Computed values

Crystal; Symmetry; Case; Functional; Remark; Result; observed
a-SiO2 (4.1 OH/nm²); -; "reaction [C5H13O2Si]* + Ru(tmm)(CO)3 → [C5H13O2Si]Ru(tmm)(CO)2* + CO (Ru(tmm)(CO)3 = tricarbonyl(trimethylenemethane)ruthenium) at a full inhibitor layer of trimethoxy(propyl)silane (bound by Si(nPr)(OMe)3 + H* → SiC5H13O2* + CH4O; 2.8 per nm²), supercell area 1.45 nm², p_gas = 10 Pa"; transition-state theory on rev-vdW-DF2//r²SCAN+rVV10; "not checked against measurements; one patch of a glass that a learned potential made; the separated products may be too high; the slab has a lower form; with estimated vibrations"; "Arrhenius activation energy for product desorption into the gas phase at 250 °C 0.18 eV; 250 °C desorption rate constant of the gaseous product, as log10(k/s⁻¹) 11.7"; -
baddeleyite-type HfO2; -; Ag incorporated on the Hf sublattice (Ag_Hf), spin magnetic moments of 1 and 0 μB in charge states 0 and -1, respectively; HSE06; one charge is never the lowest (negative U); "charge-state transition level (0/−) referenced to the VBM 1.10 eV; charge-state transition level (0/−) under the CBM 4.62 eV"; -
(01-14)-oriented Co surface; P6_3/mmc; vicinal to (0001), no surface reconstruction; RPBE on rescaled PBEsol geometries; not checked against measurements; work function Φ 4.26 eV; Co (phase not stated): work function 5 eV (typical literature value)
InGaZnO4 in a low-density amorphous state at 5.53 g/cm³; -; "Zn atom (bonded to 4 O; 3.97 Å from the defect) at interstitial H (charge -1; as H on metal; nearest metals Zn at 1.7 Å, In at 1.9 Å, Zn at 2.9 Å, In at 2.9 Å and In at 3.4 Å)"; LAK on r²SCAN geometries; "such values missed their lab check; a learned potential made the glass; usually not the lowest form at this charge"; nuclear quadrupole coupling constant C_Q of ⁶⁷Zn -22.1 MHz; -
gas-phase reaction PH2(NEt2) → PH3 + EtN=CHMe; -; -; transition-state theory on ωB97M-V//PBE0-D3(BJ); not checked against measurements; "log10 of the first-order rate coefficient at the high-pressure limit, in s⁻¹, at 200 °C -23.3; log10 of the first-order rate coefficient at the high-pressure limit, in s⁻¹, at 300 °C -16.9; log10 of the first-order rate coefficient at the high-pressure limit, in s⁻¹, at 400 °C -12.3"; -
diamond cubic Si; -; Sb on a lattice site (Sb_Si), charge state +1, free-carrier scattering neglected; r²SCAN + T-matrix and Boltzmann transport; this method missed its lab check on dopants that give free carriers; "phononic thermal conductivity at 300 K with 1 × 10¹⁷ defects per cubic centimeter 164 W/(m·K); phononic thermal conductivity at 300 K with 1 × 10¹⁸ defects per cubic centimeter 158 W/(m·K); lattice heat conductivity for 1 × 10¹⁹ defects per cubic centimeter at 300 K 133 W/(m·K); lattice heat conductivity for 1 × 10²⁰ defects per cubic centimetre at 300 K 75.0 W/(m·K); lattice thermal conductivity at 300 K for a defect concentration of 1 × 10²¹ cm⁻³ 25.1 W/(m·K)"; -
WC; P-6m2; Si migration by the interstitial mechanism; PBEsol on r²SCAN geometries; not checked against measurements; "migration barrier within the (001) plane 2.43 eV; upper bound on the migration barrier for three-dimensional diffusion 5.91 eV; solution energy at the highest saddle point, relative to bulk Si 7.96 eV"; -
gas-phase dissociative ionization e⁻ + SiH2(NCMe) → SiH(NCMe) + H⁺ + 2 e⁻; -; NCMe: acetonitrile; ωB97M-V//ωB97X-D3(BJ); not checked against measurements; thermodynamic threshold (T = 0 K) 16.62 eV; -
polar orthorhombic (Pca21) HfO2 with Sc on 6.25% of the cation sites and compensating vacancies on 1.56% of the O sites; -; (001) film at +1% biaxial strain, one quasi-random Hf30Sc2O63 cell; r²SCAN; not checked against measurements; "a-axis length 5.292 Å; cell length b 5.080 Å; unit-cell edge c 5.042 Å"; -
hydroxylated bixbyite In2O3(111), with 3.4 bridging OH per nm²; -; band of the symmetric Si-C stretch of CH3 bonded to Si (one mode per cell) at the reacting site after the step O-H* + SiMe3(NMe2) → O-SiMe3* + HNMe2, 1.8 nm² cell; rev-vdW-DF2; "not checked against measurements; the product may have lower forms"; IR intensity per cell with the field normal to the surface 0.0 km/mol; -
zincite (ZnO); -; Mg incorporated on the Zn sublattice (Mg_Zn), charge 0, C3v symmetry, local vibrational mode: the 2nd highest of 2, in a phonon gap; r²SCAN; its lab check passed, but had no case like this; harmonic wavenumber shift Δν̃ of the ²⁶Mg-labelled defect relative to the ²⁴Mg defect -4.6 cm-1; -
organosilica glass (SiCOH) with Si:CH3 = 3:1 (model composition Si30C10O55H30); -; reaction Si-O + H2O → Si-OH + H-O of one molecule with one Si-O bond, cleavage of one 1.63 Å bond chosen for a low-lying product, between an attacked Si bonded to 3 O and 1 C and a leaving O bridging 2 Si at an angle of 151°; transition-state theory on r²SCAN+rVV10; "not checked against measurements; the glass is a bond-switching model; no tunnelling or back reaction"; log₁₀(k0/s⁻¹) at 900 °C, with the zero-point term absorbed into the prefactor k0 13.1; -
zinc-blende InP; F-43m; H in an interstitial position (H_i); HSE06; -; "charge-state transition level (+/−) referenced to the VBM 1.30 eV; charge-state transition level (+/−) under the CBM 0.12 eV"; -
an N dangling bond (backed by two Si) near the interface of Si3N4 on Si(001); -; 3.5 Å into the amorphous Si3N4 from interface 2, total charge 0, reaction: N• + H2 → N-H + H; r²SCAN; "one path at one site in one model; the released atom ends up bonded, not free; only H's modes are counted; not checked against measurements"; "zero-point energy correction to the forward activation energy, with hydrogen -0.082 eV; ΔE_ZPE‡ (forward, D) -0.058 eV; ΔE_ZPE,rev (H) -0.240 eV; ΔE_ZPE,rev (D) -0.170 eV; zero-point energy of the products minus that of the reactants, with hydrogen 0.157 eV; zero-point energy correction to the reaction energy, with deuterium 0.111 eV"; -
adlayer of dmap on Al-terminated θ-CuAl2(001); -; 1.46 nm² cell, dmap: 1-dimethylamino-2-propoxide; r²SCAN+rVV10//rev-vdW-DF2; not checked against measurements; "ΔEf per adsorbate at θ = 0.7 nm⁻² (ref. CH4(g), H2O(g), NH3(g), H2(g)) 2.34 eV; ΔEf per adsorbate at θ = 1.4 nm⁻² (ref. CH4(g), H2O(g), NH3(g), H2(g)) 2.46 eV; ΔEf per adsorbate at θ = 2.1 nm⁻² (ref. CH4(g), H2O(g), NH3(g), H2(g)) 2.79 eV; ΔEf per adsorbate at θ = 2.7 nm⁻² (ref. CH4(g), H2O(g), NH3(g), H2(g)) 2.94 eV; ΔEf per adsorbate at θ = 3.4 nm⁻² (ref. CH4(g), H2O(g), NH3(g), H2(g)) 3.26 eV; ΔEf per adsorbate at θ = 4.1 nm⁻² (ref. CH4(g), H2O(g), NH3(g), H2(g)) 3.41 eV"; -
a shorted capacitor of tetragonal (P4mm) BaTiO3 (001) between TiC(001) electrodes; -; 16 cation planes thick, ending in TiO2 below and BaO above, rock-salt TiC strained to fit the film, abrupt single-domain model, polarized away from the top interface, planes counted from the interface that the polarization points away from; r²SCAN+rVV10; "not checked against measurements; the electrode is strained by up to 8.2%"; "Bader charge averaged over the cations in cation plane 13 1.56 e; Bader charge averaged over the cations in cation plane 14 2.28 e; Bader charge averaged over the cations in cation plane 15 1.56 e; Bader charge averaged over the cations in cation plane 16 2.12 e"; -
β-Si3N4; P6_3/m; pair made of a Si-on-N antisite defect and Ti incorporated on the Si sublattice (Si_N–Ti_Si), charge +3, Cs symmetry, local vibrational mode: the 2nd highest of 4, mostly of atoms other than the defect's Si, in a phonon gap; r²SCAN; -; "fractional contribution to the mode's kinetic energy from the larger contributor of 2 nitrogen atoms 1.73 Å from the defect's silicon 0.21; mode kinetic energy fraction on N at 1.73 Å from the defect Si atom (lower value of 2 such neighbors) 0.14; modal KE fraction (nearby N, higher value of 2) 0.13; fractional contribution of a nearby nitrogen atom to the kinetic energy of the mode (lesser of 2 such contributions) 0.03; KE(defect Si)/KE(mode) 0.03"; -
HfO2 (polar orthorhombic Pca2₁) doped with Pr on 6.25% of the cation sublattice and charge-balanced by vacancies on 1.56% of O sites; -; unstressed, disorder represented by a single Hf30Pr2O63 quasirandom cell; r²SCAN+rVV10; -; "mean strain-clamped static permittivity, electronic plus ionic 21.7; static dielectric constant along the long a axis at fixed strain 19.4; static dielectric tensor component ε22 at constant strain 22.9; low-frequency dielectric constant along [001], the polar axis, at constant strain 22.9"; -
wurtzite AlN; P63mc; Si on Al's site, charge 0, spin 1/2, about Cs symmetry, nucleus: Al with 4 N at 1.88 to 1.90 Å, 3.15 Å from the atom with the most spin; r²SCAN on HSE06 geometries; "this charge is never the stable one; the isotropic part lacks core polarization"; "²⁷Al Fermi contact coupling A_iso 71.1 MHz; ²⁷Al dipolar hyperfine coupling b (A∥ = a_iso + 2b) 2.48 MHz"; -
paolovite (Pd2Sn); -; r²SCAN meta-GGA geometry, axes labelled c, a, b from longest to shortest; r²SCAN with spin–orbit coupling; -; "G/A (ballistic) across (001) 0.455 ×10¹⁵ S/m²; G/A (ballistic) across (100) 0.536 ×10¹⁵ S/m²; G/A (ballistic) across (010) 0.566 ×10¹⁵ S/m²; G/A (ballistic) across (110) 0.568 ×10¹⁵ S/m²; G/A (ballistic) across (101) 0.496 ×10¹⁵ S/m²; G/A (ballistic) across (011) 0.544 ×10¹⁵ S/m²"; -
reaction Mo((CH3)3CNH)N* → MoN* + (CH3)3CNH* on Mo/N-terminated β-Mo2N(001); -; -; harmonic transition-state theory on rev-vdW-DF2; "this method missed its lab check on barriers; no saddle, as the path falls straight to the products"; "log10 of the forward rate constant in s⁻¹ at 200 °C 2.5; log10 of the forward rate constant in s⁻¹ at 300 °C 4.2; log10 of the forward rate constant in s⁻¹ at 400 °C 5.3; log10 of the reverse reaction rate per site in s⁻¹ at unit coverages and 300 °C 10.0"; -
gas-phase reaction Ni(dmap)2 → NiH(dmap) + CH3N(CH3)CH2C(CH3)O; -; dmap: 1-dimethylamino-2-propoxide; r²SCAN-D4//ωB97M-V; "the same calculation in ωB97M-V missed its lab check on main-group barriers; the saddle lies below the separated products; a ground state's spin is unsure; the products need a change of spin"; activation enthalpy of an individual reaction step at 298 K 148.2 kJ/mol; -
hydrogenated amorphous silicon carbide (SiC:H) with 42% H (modelled as Si40C44H60); -; one triplet O2 molecule, at one cell's bottleneck, in a ring of 9 Si and 9 C atoms, centred 1.55 Å from the nearest atom of the undisturbed glass, closest contact O to H 1.79 Å; r²SCAN on r²SCAN+rVV10 geometries; "not checked against measurements; the glass is a bond-switching model; the search can miss sites where the gas takes an electron or reacts"; "activation energy of permeability (peak of the lowest-barrier path across the glass, gas-phase reference) 1.78 eV; overall diffusion barrier along the optimal minimum-energy path (MEP) through the glass, referenced to the lowest-energy site 1.89 eV"; -
interstitial H atom near the interface of a SiO2 layer on Si(110); -; 2.2 Å from interface 1 into the Si, q = +1: bonded to 2 Si, q = -1: bonded to 1 Si; HSE06; one site in one model; "spin-only total magnetic moment of the supercell, charge state -1 0.00 μB; nearest-neighbor distance of the H atom, to Si, charge state -1 1.725 Å; intrinsic atomic orbital (IAO) partial charge of H in charge state -1 -0.27 e"; -
O vacancy in amorphous Ga–Zn–O with a cation ratio Ga:Zn of 1:2; -; number of atoms: 156, sample index: 3, Fermi level: CBM, reference: ½O2; HISS; "a learned potential made the glass; not checked against measurements; corrected for the glass's own relaxation"; formation energy of the most stable site plus percolation barrier for migration, charge +2 5.47 eV; -
polar orthorhombic (Pca21) ZrO2; -; film constrained in plane to the (001) net of the polar phase, biaxially strained by -2%, in its own energetically favored orientation; r²SCAN+rVV10; not checked against measurements; total energy relative to the ferroelectric orthorhombic (Pca2_1) film -23.3 meV per formula unit; -
aqueous cleavage of the Si-O bond of Si(OH)F2-OSiH3 (a cluster model of SiO2) by water (helped by NH4⁺); -; 3 additional explicit water molecules, 1 M etchant, associative mechanism; ωB97M-V/SMD//B3LYP-D4; "this method missed its lab check; in ωB97M-V/SMD it lies below a neighboring minimum, so is no barrier from that side"; "Gibbs free energy of the second transition state (H transfer) relative to the separated reactants at 25 °C 34.9 kJ/mol; free energy of the third activated complex (H transfer) relative to the sum of the individual reactant free energies at 25 °C 48.1 kJ/mol; free energy of the Si–O bond-breaking transition state TS4 relative to the isolated reactants at 25 °C 49.0 kJ/mol"; -
clean (100) surface of TiN; -; "reaction Ru(C6H6)(chd) → Ru(chd)* + C6H6* (and then C6H6 leaves to the gas; Ru(C6H6)(chd) = (benzene)(1,3-cyclohexadiene)ruthenium), supercell area 1.16 nm², p_gas = 10 Pa"; transition-state theory on rev-vdW-DF2//r²SCAN+rVV10; "this method missed its lab check on sticking probabilities; a higher saddle may lie on the way"; "log kb (base 10, backward reaction, s⁻¹) at 250 °C 3.8; log10 of the reaction probability at 250 °C 0.0"; -
hydroxyl-covered hexagonal La2O3(0001) bearing 10.0 OH groups per square nanometer; -; "N atom (in C6H16HfN2; bonded to 2 C and Hf; one of 2 alike) of the adsorbed product of the step O-H* + O-Hf(NEtMe)3* → (O)2Hf(NEtMe)2* + HNEtMe (earlier: Hf(NEtMe)4 binds at O-H and loses NEtMe as HNEtMe), surface coverage 0.83 nm⁻²"; r²SCAN ΔSCF on r²SCAN+rVV10 geometries; "not checked against measurements; one of several forms of this termination; the surface is metastable, as it has a lower form; the product may have lower forms"; N 1s core-level shift in the initial-state approximation, referenced to N bonded to 2 C and one Hf in the free Hf(NEtMe)4 molecule -1.20 eV; -
AlSb; F-43m; In incorporated on the Al sublattice (In_Al), each chemical potential set to the energy per atom of the pure element; HSE06; not checked against measurements; "formation energy (EF = Eg/2) 0.21 eV; energetically most favorable charge state, Fermi level halfway between VBM and CBM 0.00 e; formation energy in the 0 charge state with the Fermi level at the valence band maximum 0.21 eV"; -
aqueous [Ge(C2H4NO2)(OH)4]⁻; -; "octahedral, singlet, ligand bound by 1 amine N and 1 carboxyl O; ligand, in any protonation state: glycinate"; ωB97M-V/SMD//B3LYP-D4 with no outer waters; -; "q_IAO(Ge) 1.65 e; intrinsic atomic orbital charge on the glycinate ligand -0.42 e; ⟨q_IAO⟩ of the OH ligands -0.56 e; most positive H atomic charge (IAO) 0.387 e"; -
bare (110) face of tungsten; -; "reaction BuNH2 → C4H10N* + H* (by N-H scission; BuNH2 = butylamine), 1.13 nm² periodic slab model"; r²SCAN+rVV10; not checked against measurements; final-state energy with products adsorbed, relative to reactants at infinite separation -2.66 eV; -